First-principles data

Within LDA, a (11-20) film of NbN (about 9 Å thick, with Al for the outermost Nb) (remark: doubtful) is found to have a DOS near E_F (about ±0.2 eV) of 0.161 states/eV per atom. the B1 InP (110) surface (thickness t = 5.8 Å) was studied in rSCAN, where its DOS near E_F (about ±0.2 eV) equals 0.560 states/eV per atom. Within PBEsol, the (001) surface of PdSbSe (P213) (12.6 Å film) is found to have a DOS near E_F (about ±0.2 eV) of 0.348 states/eV per atom. the CuCoAl2 (110) surface (P4/mmm, no. 123) (thickness t = 6.0 Å) was studied in r2SCAN, where its DOS near E_F (about ±0.2 eV) equals 0.591 states/eV per atom. A (0001)-oriented film of ordered In0.25Al0.75 (thickness ≈ 8 Å) was studied in WC (remark: doubtful), where its DOS near E_F (about ±0.2 eV) equals 0.528 states/eV per atom. A sheet of TaNbO2S2 (Cm) (2 layers) was studied in PBE, where its DOS near E_F (about ±0.2 eV) equals 0.407 states/eV per atom. the RhThSi3 (100) surface (I4mm, no. 107) (thickness t = 8.5 Å) was studied in r2SCAN (remark: doubtful), where its DOS near E_F (about ±0.2 eV) equals 0.240 states/eV per atom. A (101) film of Al2Cu (about 8 Å thick, with Zn for the outermost Cu) was studied in PBEsol (remark: doubtful), where its DOS near E_F (about ±0.2 eV) equals 0.365 states/eV per atom. the NbSiAs (100) surface (P4/nmm, no. 129) (thickness t = 10.4 Å) was studied in PBEsol, where its DOS near E_F (about ±0.2 eV) equals 0.415 states/eV per atom. the Pd (001) surface (thickness t = 9.7 Å) was studied in PBEsol, where its DOS near E_F (about ±0.2 eV) equals 2.090 states/eV per atom. Within PBEsol+D3(BJ), the Na (0001) surface (P63/mmc, no. 194) (thickness t = 15.5 Å) is found to have a DOS near E_F (about ±0.2 eV) of 0.477 states/eV per atom. Within PBE, the RuTiO4 (110) surface (I41md, no. 109) (thickness t = 9.3 Å) is found to have a DOS near E_F (about ±0.2 eV) of 0.598 states/eV per atom. Within LDA, the fcc In (110) surface (thickness t = 10.1 Å) (remark: doubtful) is found to have a DOS near E_F (about ±0.2 eV) of 0.527 states/eV per atom. Within PBEsol, the D0a Ni3Ta (100) surface (thickness t = 6.4 Å) is found to have a DOS near E_F (about ±0.2 eV) of 0.458 states/eV per atom. VGeO4 (Cmmm, no. 65) was studied in PBE, where its DOS near E_F (about ±0.2 eV) equals 0.454 states/eV per atom, its spin polarisation near the Fermi level equals 94.75 % and its largest local spin magnetic moment μ_spin equals 0.963 Bohr magnetons. The (110) surface of Zr2CO (P4/mmm) (9.2 Å film) was studied in LDA (VWN), where its DOS near E_F (about ±0.2 eV) equals 0.403 states/eV per atom. the Ta2Se (100) surface (P4/nmm, no. 129) (thickness t = 6.7 Å) was studied in r2SCAN, where its DOS near E_F (about ±0.2 eV) equals 0.802 states/eV per atom. The (001) surface of Ti4NbN5 (Immm) (7.6 Å film) was studied in PBE, where its DOS near E_F (about ±0.2 eV) equals 0.617 states/eV per atom. Within r2SCAN+rVV10, rutile MoO2 (P42/mnm, no. 136) is found to have a DOS near E_F (about ±0.2 eV) of 0.321 states/eV per atom. the Co2MoVSi2 (100) surface (Pmn21, no. 31) (thickness t = 7.1 Å) was studied in LDA, where its DOS near E_F (about ±0.2 eV) equals 1.065 states/eV per atom. Within r2SCAN, the Pd2SrAs2 (100) surface (I4/mmm, no. 139) (thickness t = 8.7 Å) is found to have a DOS near E_F (about ±0.2 eV) of 0.373 states/eV per atom. Within PBEsol, the ordered NiGe0.5Si0.5 (100) surface (P21, no. 4) (thickness t = 9.2 Å) is found to have a DOS near E_F (about ±0.2 eV) of 0.383 states/eV per atom. Within PBE, the (010) surface of PdSe2 (Pa-3) (9.4 Å film) is found to have a DOS near E_F (about ±0.2 eV) of 0.418 states/eV per atom. Within PBE, the CrB-type ScSi (001) surface (thickness t = 7.3 Å) is found to have a DOS near E_F (about ±0.2 eV) of 0.653 states/eV per atom.